{"formula": "Ge2Sn4SiC", "sg": "Amm2", "xc": "HSE", "heat of formation [eV/atom]": 0.4}
{"formula": "LaCo2Ga5", "sg": "Immm", "xc": "HSE", "heat of formation [eV/atom]": -0.3}
{"formula": "BaPdBi2O6", "sg": "R3", "xc": "AM05", "remark": "doubtful: it includes the strain energy of another functional's geometry", "heat of formation [eV/atom]": -1.2}
{"formula": "La2CuZnSi2", "sg": "P-6m2", "xc": "MS2", "remark": "doubtful: it includes the strain energy of another functional's geometry", "heat of formation [eV/atom]": -0.6}
{"formula": "Ti4CuGa", "sg": "I422", "xc": "PBEsol+SOC", "remark": "doubtful: it includes the strain energy of another functional's geometry", "heat of formation [eV/atom]": -0.2}
{"formula": "CdO", "sg": "F-43m", "measured": "CdO (monteponite, Fm-3m): formation enthalpy = -258.2 kJ/mol", "xc": "RPA@r2SCAN", "heat of formation [eV/atom]": -1.2}
{"formula": "Hg5Cu", "sg": "P4/mmm", "xc": "MS-PBEl", "remark": "doubtful: it includes the strain energy of another functional's geometry", "heat of formation [eV/atom]": 0.1}
{"formula": "Cu2InGaTe4", "sg": "I-42m", "xc": "DFT-LDA", "heat of formation [eV/atom]": -0.2}